DFT results

gas-phase reaction TaBr3Cl2 + HCl → TaBr2Cl3 + HBr / PBE0-D3(BJ)//ωB97X-D3(BJ) (remark: the same calculation in ωB97M-V missed its lab check on transition metals' reaction enthalpies) / reaction enthalpy at 298 K: -0.5 kJ/mol
CdS (space group F-43m, no. 216), in tension along [100], other stresses relaxed / r²SCAN (remark: past the first instability in r2SCAN) / volume change (at 25% tensile strain): 4.0 % / volume change (at 27.5% tensile strain): 4.8 % / volume change (at 30% tensile strain): 5.6 % / volume change (at 32.5% tensile strain): 6.5 % / volume change (at 35% tensile strain): 7.5 % / volume change (at 37.5% tensile strain): 8.6 %
clean Ir(111), band of the antisymmetric Ir-C stretch of CH2 bonded to two Ir (one mode per cell) at the reacting site after the step Me* → CH2* + H* (earlier: Me is adsorbed alone), 1.0 nm² cell / r2SCAN+rVV10 (remark: such values missed their lab check in r2SCAN+rVV10; other bonds also changed, which the equation doesn't show; the product may have lower forms) / harmonic wavenumber: 390 cm-1 / harmonic wavenumber with D in place of H: 368 cm-1
hexagonal La2O3 (space group P-3m1, no. 164), complex of interstitial O and Hf replacing La (O(i)–Hf(La)), charge -1, C3 but nearly C3v symmetry, local vibrational mode: the 4th highest of 4, mainly a stretch of Hf-O / r²SCAN (remark: the structure may be metastable in r2SCAN; may lie within the host's longitudinal optical band) / share of the mode's kinetic energy (on an O 2.43 Å from the defect's O): 0.22 / share of the mode's kinetic energy (on the defect's O): 0.13 / share of the mode's kinetic energy (on an O 2.98 Å from the defect's O): 0.09 / share of the mode's kinetic energy (on a nearby O, the highest in share of 3 such): 0.08 / share of the mode's kinetic energy (on a nearby O, the 2nd highest in share of 3 such): 0.08 / share of the mode's kinetic energy (on a nearby O, the 3rd highest in share of 3 such): 0.07